First-principles data

compound  space group  system  method  remark  result
monoclinic MgSiPAs  Cc, monoclinic  -  r2SCAN meta-GGA  -  formation energy per atom -0.5 eV/atom
orthorhombic HfNb2P  Cmcm, orthorhombic  substitutional Mo on the Hf site, 1 in every 6 substituted  AM05  doubtful: it includes the strain energy of another functional's geometry  substitution energy 1.5 eV
cubic ordered Mg0.75Zn0.25O  P-43m, cubic  substitutional N on the O site, 1 in every 16 substituted  N12  -  net spin magnetisation per cell 1 μB; maximum spin magnetic moment on a single atom 0.572 μB
tetragonal Mo5CuAl2  P-4m2, tetragonal  neutral Cu-site vacancy, 32-atom simulation cell  GGA-PBEsol  -  density of states within about 0.4 eV of the Fermi energy 0.638 states/eV per atom